Simulation summary

## MgCoNi3O8 (R-3m), under biaxial strain of +3% in the (11-20) plane, other dimensions fixed
HISS results
calculated electronic band gap: 0.00 eV

## CsAuS2O8 (P-1)
GW (G0W0@HSE06) results
calculated electronic band gap: 5.51 eV